gaseous OPh, name: phenoxyl radical
functional: ωB97M-V without VV10//ωB97X-D3(BJ)
remark: not checked against measurements
mean static electronic polarizability: 11.1 Å³

gaseous FeF2, name: iron difluoride
functional: ωB97M-V without VV10//ωB97X-D3(BJ)
remark: not checked against measurements
mean static electronic polarizability: 3.43 Å³

gaseous Ni(CO)2(NH3), name: amminedicarbonylnickel
functional: ωB97M-V without VV10//ωB97X-D3(BJ)
remark: not checked against measurements
mean static electronic polarizability: 10.6 Å³

gaseous SbF, name: antimony monofluoride
functional: ωB97M-V without VV10//ωB97X-D3(BJ)
remark: not checked against measurements
mean static electronic polarizability: 6.21 Å³

gaseous Ir(dmae), name: (2-dimethylaminoethoxo)iridium
functional: ωB97M-V without VV10//ωB97X-D3(BJ)
remark: not checked against measurements
mean static electronic polarizability: 16.3 Å³

gaseous SeOCl, name: chlorooxoselenium
functional: ωB97M-V without VV10//ωB97X-D3(BJ)
remark: not checked against measurements
mean static electronic polarizability: 6.89 Å³

gaseous ZnMe(OSiMe3), name: methyl(trimethylsiloxo)zinc
functional: ωB97M-V without VV10//ωB97X-D3(BJ)
remark: not checked against measurements
mean static electronic polarizability: 15.3 Å³

gaseous MoCl5(NH2), name: amidopentachloromolybdenum
functional: ωB97M-V without VV10//ωB97X-D3(BJ)
remark: not checked against measurements
mean static electronic polarizability: 20.8 Å³

gaseous SiEtCl3, name: trichloro(ethyl)silane
functional: ωB97M-V without VV10//ωB97X-D3(BJ)
remark: not checked against measurements
mean static electronic polarizability: 13.3 Å³

gaseous IrO, name: iridium monoxide
functional: ωB97M-V without VV10//ωB97X-D3(BJ)
remark: not checked against measurements; a ground state's spin is unsure
mean static electronic polarizability: 6.28 Å³

gaseous SiH(NSi2H6), name: (disilylamido)hydridosilicon
functional: ωB97M-V without VV10//ωB97X-D3(BJ)
remark: not checked against measurements
mean static electronic polarizability: 13.6 Å³

gaseous VH2, name: vanadium dihydride
functional: ωB97M-V without VV10//ωB97X-D3(BJ)
remark: not checked against measurements
mean static electronic polarizability: 6.68 Å³